## Mg9LaRh3 (space group P-1, triclinic), neutral magnesium-site vacancy (V_{Mg}) (next to 1 La, 6 Mg and 3 Rh), vs. pure elements, 26 atoms/cell
r2SCAN+SOC results
remark: doubtful: it includes the strain energy of another functional's geometry
E_f: 0.87 eV

## CrIr2Zn (space group P4/mmm, tetragonal), neutral zinc antisite on the chromium site (Zn_{Cr}), vs. pure elements, 32 atoms/cell
r²SCAN results
E_f: 0.67 eV

## Sr2ZnSb2 (space group Cmc2_1, orthorhombic), (100)-oriented surface, film thickness 6.9 Å
r²SCAN results
nearest-neighbor distance averaged over all atoms: 2.874 Å
slab thickness d between the centres of the outermost atoms: 5.045 Å
shortest interatomic contact: 2.619 Å

## WMoIrAg (space group Pmm2, orthorhombic)
r²SCAN results
formation energy from the elements: 0.20 eV atom⁻¹

## MgCdZn4P4 (space group C2/m)
r²SCAN results
ρ: 4.887 g/cc
nearest-neighbor distance averaged over all atoms: 2.482 Å
lattice parameter a: 14.82 Å
b-axis lattice constant: 3.943 Å
lattice parameter c: 6.829 Å
lattice parameter β (conventional cell): 117.3 degrees

## CrCu3Se4 (space group P-43m), Ga substituting for Cr, 1 in 4
r²SCAN results
electronic density of states near the Fermi level (within about 0.4 eV): 0.554 states/eV per atom
spin polarization ratio near the Fermi energy: 22.30 %
total spin magnetic moment of the cell: 2.331 μ_B
maximum local spin moment: 1.788 μ_B

## BaBiSe3 (space group P-1, triclinic), neutral barium interstitial (Ba_{i}), vs. pure elements, 30 atoms/cell
r²SCAN results
E_f: -1.21 eV

## Fe3Pt2Ni (space group P4/mmm, tetragonal), (110)-oriented surface, film thickness 5.6 Å
r²SCAN results
surface energy: 2.28 J m⁻²

## CaC2 (space group P4_2/mnm, tetragonal)
r²SCAN results
computed energy gap: 2.27 eV

## InGeS3 (space group P-31m, trigonal), atomically thin sheet, 4 monolayers
r2SCAN+D3(BJ) results
cleavage energy Ecl: 0.29 J m⁻²

## Be4CoAl (space group F-43m, cubic), iridium atom occupying a cobalt lattice site (Ir_{Co}), 1 of 8 replaced
HSE results
energy of substitution: -2.33 eV

## L12 TaCo3 (space group Pm-3m), W substituting for Ta, 12.5% W
GGA-PBEsol results
electronic density of states near the Fermi level (within about 0.4 eV): 1.027 states/eV per atom

## Sc2NbVO8 (space group Amm2)
HSE06+BSE results
binding energy of the lowest zero-momentum exciton: 1.333 eV
lowest dipole-allowed exciton energy: 3.854 eV
589 nm reflectivity: 13.10 %
real refractive index (589 nm): 2.134

## Al2Si2O7 (space group C2/m, monoclinic), (010)-oriented surface, film thickness 8.1 Å
vdW-DF3-opt2 results
computed minimum direct energy gap: 4.596 eV

## Ag3Cu4 (space group I4/mmm, tetragonal)
MACE-MPA-0 (machine-learned potential) results
cell volume per atom: 14.6 Å³/atom

## Sr2PtH6 (space group Cmce), (110) surface, 7.7 Å film
rev-vdW-DF2 results
ionization potential: 4.20 eV